{"formula": "orthorhombic InSbSe", "sg": "Pbam", "case": "temperature: 300, doping: 20", "xc": "r2SCAN", "complexity factor with 10²⁰ electrons per cm³ at 300 K": 1.6, "ratio of the best axis's peak power factor with electrons at 300 K to the worst axis's at that doping": 1.6, "complexity factor with 10²⁰ holes per cm³ at 300 K": 1.7, "ratio of the best axis's peak power factor with holes at 300 K to the worst axis's at that doping": 5.3}